Simulation summary

r2SCAN+D3(BJ) predicts that GaBiSe2Te (P3m1) (+1.6% biaxial strain in the (0001) plane, other dimensions held) has a mean distance to the nearest neighbour of 2.800 Å, a shortest distance from Ga to its first shell of neighbours of 2.600 Å and a longest distance from Ga to its first shell of neighbours of 2.835 Å. PBEsol gives the lead indium oxide PbIn₂O₄ (No. 227) a bulk modulus of 127 GPa. PET-MAD-S 1.6 (machine-learned potential) predicts that BaCaPt intermetallic (No. 129) has a bulk modulus of 38 GPa. PET-OMat-S (machine-learned potential) gives Ag₂Co₅Cu intermetallic (No. 65) a bulk modulus of 153 GPa. rev-vdW-DF2 predicts that Ga2Zn2O5 (P-3m1) has a density of 6.144 g/cm³, a mean distance to the nearest neighbour of 2.033 Å, a lattice constant a of 3.024 Å, a lattice constant c of 11.95 Å and a mean distance from the Ga site to its 3 nearest neighbours of 1.893 Å. PBEsol predicts that Ca₂Mo₂NO₅ (No. 123) has a volume of 12 Å³ per atom. MS2 gives B2 RhMn (remark: not the ground state; doubtful: the cell's symmetry or starting geometry may have kept it from a lower structure) a density of states within about 0.4 eV of the Fermi level of 1.021 states/eV per atom and a largest spin moment on one atom of 3.730 μB. Experimentally, RhMn (tetragonal CuAu (L1_0) type, P4/mmm) has an ordered moment of 2.3 μB (for Mn, 77 K, neutron diffraction). HSE06 gives KBa₂O₆I (No. 148) (+0.8% [112̄0] uniaxial strain) (remark: doubtful: the cells may differ in a second way, such as a distortion that only some of them made, so their differences needn't come from the stated change) a lattice constant c of 14.70 Å, a shortest distance from Ba to its first shell of neighbours of 2.704 Å, a longest distance from Ba to its first shell of neighbours of 3.428 Å and a mean transverse strain of -0.309 %.